[RPBE//rev-vdW-DF2] the reaction RuOF4* → RuF4* + O* on Ru(0001) precovered with 15.7 Zn per nm², 1.02 nm² cell (remark: the barrier may be far too high, as the path may not begin at the reactant's lowest pose): energy of the transition state relative to the gas-phase reactant = -0.70 eV
[ωB97X-D3(BJ)] the transition state of the gas-phase protolysis PtH(MeCp)(CH3)2 + H2 → PtH2(MeCp)(CH3) + CH4, singlet path: H-C distance (forming bond) = 1.69 Å, H-C Mayer bond order (forming bond) = 0.25
[HISS] C_i near the a-Al2O3/a-InGaZn4O7 interface, on the amorphous InGaZn4O7 side of interface 1 at 1.8 Å, 3 O neighbours in the +4 state and 1 O + 2 Zn in the 0 state (remark: one site in one model; shallow levels aren't counted; its depth differs with its charge): stable charge with the Fermi level at the VBM of amorphous InGaZn4O7 = 4 e, stable charge with the Fermi level at the CBM of amorphous InGaZn4O7 = 2 e
[DFT-r2SCAN] O vacancy with 2 of its neighboring O swapped for 2 N, near the a-ZrO2/a-Al2O3 interface, distance from interface 1 into the amorphous Al2O3: 0.1 Å (remark: one site in one model; the glass itself may hold the carrier; the defect moves or rebonds away from this site; includes a wider rearrangement of the stack; the same calculation in HSE06 missed its lab check): transition level above valence band of amorphous ZrO2 (0/-2) = 3.68 eV
[transition-state theory on r2SCAN+rVV10] Si36O75H6 model of amorphous SiO2 with a 1:6 OH-to-Si ratio, reaction Si-OH + CH3OH → Si-OCH3 + H2O of one molecule with one Si-OH bond, at a representative 1.61 Å Si–O bond, with the attacked Si coordinated by 4 O, and the leaving O by 1 H and 1 Si at 122° to that bond (remark: not checked against measurements; the glass is a bond-switching model; the highest of 2 saddles; no tunnelling or back reaction): log10 of the prefactor in s⁻¹ (including the zero-point term, 900 °C) = 12.1
[DFT-r2SCAN] AlSb (space group F-43m) doped with C to 1.1×10²¹ cm⁻³ (6.25% substitution of Al), periodic neutral dopants, pristine r2SCAN+rVV10 cell (remark: not checked against measurements): mean linear lattice strain if the cell were freed = -0.923 %, linear lattice strain per dopant density = -8.62 Å³, computed change in the band gap from the dopants' lattice strain alone = -0.038 eV
[r2SCAN ΔSCF] amorphous Ga2O3, metal with a share of the trapped electrons at an O vacancy holding one H (charge -1; with two electrons trapped on metals) (remark: not checked against measurements; a learned potential made the glass; some sites aren't minima in HSE06; some sites include a lasting rearrangement of the glass): scatter (1σ) of the core-level Ga 2p binding-energy shift (over 52 sites where that is Ga) = 0.30 eV
[DFT-r2SCAN] amorphous mixed oxide of indium, gallium and zinc in the atomic proportions 2:1:3, O atom (neighbours Zn at 1.95 Å (which has 4 O), Zn at 1.99 Å (4 O), Zn at 2.05 Å (4 O), Ga at 2.14 Å (4 O); 2.55 Å from the defect) at an O vacancy holding one H (charge +1; as H on metal; the missing O was bonded to 2 In, 1 Ga and 1 Zn; nearest metals Ga at 1.7 Å, In at 2.2 Å, In at 2.5 Å, Zn at 2.5 Å and Ga at 3.2 Å) (remark: such values missed their lab check; a learned potential made the glass; the sign means little, as η is near 1): quadrupole coupling C_Q of ¹⁷O = 1.42 MHz, field-gradient asymmetry η = 0.93
[r2SCAN+rVV10] hydroxylated (101) face of α-cristobalite SiO2 with 4.9 OH nm⁻² present as single silanols, band of the O-H stretch of hydrogen-bonded OH bonded to Hf and Si (one mode per cell) at the reacting site before the step O-HfCl3* + H2Se → O-HfCl2(SeH)* + HCl (earlier: HfCl4 binds at O-H and loses Cl as HCl), 1.6 nm² per periodic cell: mean length of the stretching bonds = 0.978 Å, Cartesian force constant between the bond's two atoms (along the bond) = 42.9 eV/Å², hydrogen-bond length from H to O = 2.15 Å
[DFT-PBEsol] polar orthorhombic (Pca21) HfO2 with V on 12.5% of the cation sites and N on 6.25% of the anion sites, stress-free, one quasi-random Hf28V4O60N4 cell, single domain, axis 1 the long one and 3 along the polarization as counted from fluorite (remark: not checked against measurements): elastic constant C11 = 262 GPa, elastic constant C22 = 367 GPa, elastic constant C33 = 350 GPa, elastic constant C23 = 130 GPa, elastic constant C13 = 77 GPa, elastic constant C12 = 117 GPa
[CCSD(T)//ωB97X-D3(BJ)] ion-pair production in the gas phase (e + TiF4(CO) → CO⁺ + TiF4⁻ + e) (remark: not checked against measurements): thermochemical threshold energy at 0 K = 12.49 eV
[DFT-PBEsol] magnesium fluoride in P4_2/mnm, rutile-type structure, uniaxial tension along [001], other stresses relaxed: true tensile stress (at 1% tensile strain) = 1.61 GPa, true tensile stress (at 2.5% tensile strain) = 3.86 GPa, true tensile stress (at 5% tensile strain) = 7.31 GPa, true tensile stress (at 7.5% tensile strain) = 10.3 GPa, true tensile stress (at 10% tensile strain) = 12.9 GPa, true tensile stress (at 12.5% tensile strain) = 15.2 GPa
[DD-PBE0 on HSE06 geometries] diamond-cubic Ge in Fd-3m, interstitial vanadium (V, which isn't a vacancy), at the measured lattice, charge +2, spin 3/2, about Td symmetry, nucleus: Ge with 4 Ge at 2.45 to 2.52 Å and 1 V at 2.86 Å, 2.86 Å from the atom with the most spin, mean of 6 alike (remark: the isotropic part lacks core polarization): isotropic ⁷³Ge hyperfine coupling a = 0.06 MHz, axial ⁷³Ge hyperfine coupling b (A∥ = a + 2b) = -1.20 MHz
[DFT-r2SCAN] amorphous In-Zn oxide (In:Zn = 2:1), In atom (bonded to 5 O; 3.28 Å from the defect) at interstitial H (charge -1; as H on metal; nearest metals Zn at 1.9 Å, In at 2.0 Å, Zn at 2.1 Å, Zn at 2.8 Å and In at 3.3 Å) (remark: not checked against measurements; a learned potential made the glass; usually not the lowest form at this charge; without the cell's charged background, about 0.2 eV higher per unit of positive charge; with the core hole its sign may differ): initial-state In 1s binding-energy shift (relative to its element's mean in the defect-free film) = -0.32 eV, initial-state In 1s binding-energy shift (relative to the same atom without the defect) = 0.02 eV
[HISS] monoclinic hafnium oxide, Lu–Lu defect pair (Lu_Hf–Lu_Hf), total magnetic moment 1 μB for q = +1 and 0 μB for q = 0 (remark: such values missed their lab check): vertical emission energy if radiative (electron capture at charge +1) = 4.12 eV
[LAK on r2SCAN geometries] amorphous mixed oxide of indium, gallium and zinc in the atomic proportions 1:3:6, nearest metal to an H on metal at an O vacancy holding one H (charge -1; with two electrons trapped on metals) (remark: such values missed their lab check; a learned potential made the glass; some sites may ionize in a larger cell; some sites include a lasting rearrangement of the glass; most sites are probably less stable than at charge +1): size of the quadrupole coupling C_Q of ⁶⁷Zn (mean over 16 sites where that is Zn) = 20.9 MHz, size of the quadrupole coupling C_Q of ⁶⁷Zn (lowest of 16 sites where that is Zn) = 8.9 MHz, size of the quadrupole coupling C_Q of ⁶⁷Zn (highest of 16 sites where that is Zn) = 44.6 MHz, scatter (1σ) of the size of the quadrupole coupling C_Q of ⁶⁷Zn (over 16 sites where that is Zn) = 9.8 MHz
[r2SCAN on HSE06 geometries] wurtzite ZnO in P63mc, Cu on Zn's site next to N on O's site, charge +3, spin 1/2, about Cs symmetry, nucleus: N with 1 O at 1.25 Å and 1 Cu at 1.88 Å, part of the defect and with the most spin (remark: may be spin-contaminated; in a test radical the isotropic part was over 25% off the all-electron value): isotropic ¹⁴N hyperfine coupling a = 44.6 MHz, axial ¹⁴N hyperfine coupling b (A∥ = a + 2b) = -25.6 MHz
[r2SCAN+rVV10] organosilicate glass (SiCOH) with one methyl group to three Si (modelled as Si30C10O55H30), reaction Si-CH3 + CH3OH → Si-OCH3 + CH4 of one molecule with one Si-CH3 bond, at one 1.83 Å bond picked as typical, with the attacked Si bonded to O at 1.61, O at 1.62, O at 1.64 and C at 1.83 Å, and the leaving C to 3 H and 1 Si at angles of 110°, 111° and 112° to the bond, at the transition state (remark: the glass is a bond-switching model): Bader charge of the attacked Si = 3.21 e, Bader charge of the leaving C = -0.62 e, Bader charge of the molecule's O = -1.33 e, Bader charge of the transferred H = 0.56 e
[HISS] an O vacancy near the interface of orthorhombic Hf0.5Zr0.5O2(100) on amorphous Al2O3, 3.9 Å into the amorphous Al2O3 from interface 2, at a site bonded to 3 Al (remark: one site in one model; a metastable level in HSE06; a nearby site is lower; a lower state of another sort isn't counted; includes a wider rearrangement of the stack; not converged with the cell's size; a lower structure may be missing; the same calculation in HSE06 missed its lab check): transition level above valence band of orthorhombic Hf0.5Zr0.5O2 (+2/+1) = 5.93 eV
[rev-vdW-DF2] the transition state for diffusion of O into the Al/Ir-terminated IrAl(110) surface, the most weakly bound atom of an adsorbed layer of 5.9 O atoms/nm² (3 per cell), with the others left on the surface, between its most stable site on the surface and that up to 2.15 Å deep (remark: the saddle leads to a state with another adatom moved): height of O above the clean surface's top atoms = -0.90 Å, distance from O to the nearest Ir = 2.11 Å, distance from O to the nearest other O of the layer = 2.57 Å, Bader charge of O = -1.32 e
[r2SCAN on r2SCAN+rVV10 geometries] Si0.5Ge0.5(100)-(2×1) with the dangling bond of every dimer atom saturated by one Cl, Mo atom (in Cl2MoO2; bonded to 2 O and 2 Cl, and to Cl of the surface) of reacted MoO2Cl2 (turned into Cl3MoO2 (with Cl from the slab, on Si)), surface coverage 0.82 nm⁻² (remark: one random arrangement of the alloy; other products may be lower; less sure, as electrons probably drifted into a level that the hole pulls down): Bader charge of Mo (with the core hole, counting its charge) = 2.02 e, adsorbate's gain of Bader electrons with the core hole (which overstates the charge transfer) = 0.84
[LAK on r2SCAN geometries] amorphous indium zinc oxide with an atomic In:Zn ratio of 1:3, O atom (bonded to 1 In and 3 Zn; 3.86 Å from the defect) at an O vacancy holding one H (charge -1; as H on metal; the missing O was bonded to 1 In and 3 Zn; nearest metals Zn at 1.3 Å, In at 2.0 Å, Zn at 2.1 Å, Zn at 2.3 Å and Zn at 3.1 Å) (remark: such values missed their lab check; a learned potential made the glass; it may ionize in a larger cell; metals trap two of the electrons, and in HSE06 such forms are almost never as stable as charge +1): quadrupole coupling C_Q of ¹⁷O = 2.80 MHz
[ωB97M-V//ωB97X-D3(BJ)] gaseous In(OH)(Me-amd), name: (N,N'-dimethylacetamidinato)(hydroxo)indium (remark: not checked against measurements): adiabatic electron affinity = 1.77 eV
[DFT-r2SCAN] Pt2Al3 in P-3m1, unsupported 0.21-nm-thick nanosheet with (01-12) faces, made, 3-monolayer film, J ∥ [01-1-1], 300 K (remark: not checked against measurements): ballistic conductance per width = 0.771 G₀/nm, ballistic conductance per cross-sectional area = 0.283 ×10¹⁵ S/m², ratio to the bulk's ballistic conductance per area = 0.642, ratio to the bulk's conductivity (at the same constant relaxation time) = 0.331
[DFT (LDA)] zinc blende Zn0.67Mg0.33O with uncompensated vacancies on 4.17% of the O sites, zero pressure, one Zn32Mg16O46 SQS (remark: not checked against measurements): lattice constant a = 4.468 Å
[PBEsol ΔSCF on r2SCAN+rVV10 geometries] bare GaN (10-10) substrate, N atom (in H3N2; bonded to 2 H and N, and to Ga of the surface; donating an H bond to N) of the adsorbed product of the step N2H4 → NHNH2* + H* (N2H4 dissociates at a bond to H), surface coverage 1.01 nm⁻² (remark: not checked against measurements; the product may have lower forms): core-level N 1s binding-energy shift (relative to N bonded to 2 H and N in gaseous N2H4) = -0.25 eV
[ωB97M-V/SMD//B3LYP-D4] HF2⁻-induced rupture of the Si–Si bond in the model silicon cluster SiH3-SiH3 in water, second alternative to the lowest reaction path found, via an associative mechanism, 2 extra explicit waters, c(etchant) = 1 mol/L (remark: this method missed its lab check): Gibbs energy barrier at 25 °C (largest rise from the reactants or any minimum reached first) = 94.4 kJ/mol
[DFT-r2SCAN] Cl diffusion along the coincidence interface of W(001) with TiN(001), lattices matched 8:9 by surface cells, in-plane rotation 45°, TiN lattice strained to fit by -0.2% and -0.2% (remark: this method missed its lab check; an idealized interface): energy of the substitutional Cl above the most stable state of Cl there = 0.06 eV, energy of the pair of substitutional Cl and a vacancy on W sites above the most stable state of Cl there = 0.11 eV, energy of the Cl interstitial or interstitialcy above the most stable state of Cl there = 0.00 eV
[harmonic transition-state theory on r2SCAN+rVV10//rev-vdW-DF2] SiH2Cl2* dissociation into SiHCl2* and H* on the Si-terminated (112) surface of tetragonal WSi2 with 12.9 preadsorbed O atoms per nm², slab cell with a surface area of 1.24 nm² (remark: the same calculation in rev-vdW-DF2 missed its lab check on clean surfaces' barriers; the barrier may be too high, as the path starts above the reactants' lowest state; the surface itself rearranges; the layer rearranges into a higher form than its reference, and a lower one may exist; may include a further rebuilding of the surface): log10 of the reaction probability per collision from the gas (300 °C, if the layer doesn't block it) = -16.9
[DFT-r2SCAN] InAlP2 (P-4m2) with Sn on 12.5% of the In sites (1.4×10²¹ cm⁻³), ordered alloy, periodic array of neutral dopants, at the undoped r2SCAN lattice, no spin-orbit coupling (remark: the same calculation in HSE06 missed its lab check): optical effective mass (undoped host with as many electrons in rigid bands) = 0.446 m_e, unscreened plasma energy (undoped host with as many electrons in rigid bands) = 2.05 eV
[rev-vdW-DF2] SiH2I2 adsorbed on the N(CH3)2-precovered Si-terminated Mo3Si(110) surface (3.7 N(CH3)2/nm²), slab cell with a surface area of 1.35 nm² (remark: this method missed its lab check on clean surfaces; the layer rearranges into a higher form than its reference, and a lower one may exist; an adsorbed state may be short-lived; it may split as it lands; the search may have missed a lower arrangement of the layer): change in adsorption energy from the clean surface (positive if weaker) = 0.57 eV
[DD-PBE0] H_i in amorphous SnO2, simulation cell of 156 atoms, sample ID 3, Fermi level at the conduction band bottom, energies vs. ½H2 (remark: a learned potential made the glass; not checked against measurements; includes a lasting rearrangement of the glass): formation energy at the most stable site (charge -1, as a hydroxyl beside two trapped electrons) = -0.31 eV